amorphous SiO<sub>2</sub> with 4.1×10¹⁴ OH/cm², reaction O-H* + Ru(tmm)(CO)3 → O-Ru(CO)3(tmm·H)* (Ru(tmm)(CO)3 = tricarbonyl(trimethylenemethane)ruthenium) at a full inhibitor layer of 2,2,6,6-tetramethyl-3,5-heptanedione (enol) (bound by Hthd + OH* → C11H19O2* + H2O; 1.4 per nm²), 1.45 nm² cell by rev-vdW-DF2//r²SCAN+rVV10 (remark: not checked against measurements; an unconfirmed saddle; one patch of a glass that a learned potential made; the reference layer relaxed to a lower form; the slab has a lower form) => transition-state energy relative to the separated reactants 1.59 eV, ΔE‡ (from the adsorbed state) 2.09 eV, shift of the transition-state energy by the inhibitor, inhibited less uninhibited surface, each at its best site 1.36 eV
bare Mo(110), reaction GaMe3 → GaMe2* + Me* (GaMe3 = trimethylgallium) at a full inhibitor layer of aniline (bound by aniline → C6H6N* + ½ H2; 2.6 per nm²), 1.54 nm² cell by r²SCAN+rVV10 (remark: not checked against measurements; an unconfirmed saddle; the inhibitors move aside, over an unknown barrier) => transition-state energy relative to the separated reactants 1.44 eV, ΔE‡ (from the adsorbed state) 2.15 eV
a-Si<sub>3</sub>N<sub>4</sub> with 4.3 NH<sub>2</sub>/nm² and 4.3 NH/nm², reaction MoF6 → MoF5* + F* at a full inhibitor layer of acetic acid (bound by AcOH + NH2* → C2H3O2* + NH3; 4.3 per nm²), less one molecule per cell,, 1.16 nm² cell by rev-vdW-DF2//r²SCAN+rVV10 (remark: not checked against measurements; its edge-sharing tetrahedra may be unusually reactive; one patch of a glass that a learned potential made; the slab has a lower form) => transition-state energy relative to the separated reactants -0.05 eV, ΔE‡ (from the adsorbed state) 0.48 eV, shift of the transition-state energy by the inhibitor, inhibited less uninhibited surface, each at its best site 0.40 eV, energy change of reaction from isolated reactants to adsorbed products -0.95 eV
amorphous Al2O3 with 7.2 OH per nm², reaction [C5HF6O2]* + Mo(CO)6 → [C5HF6O2]Mo(CO)5* + CO at a full inhibitor layer of hexafluoroacetylacetone (enol) (bound by Hhfac + OH* → C5HO2F6* + H2O; 2.7 per nm²), less one molecule per cell,, 1.11 nm² cell by r²SCAN+rVV10 (remark: not checked against measurements; one patch of a glass that a learned potential made; the slab has a lower form) => transition-state energy relative to the separated reactants 1.11 eV, ΔE‡ (from the adsorbed state) 1.72 eV, energy change of reaction from isolated reactants to adsorbed products 1.03 eV, overall reaction energy, separated reactants to separated products 1.04 eV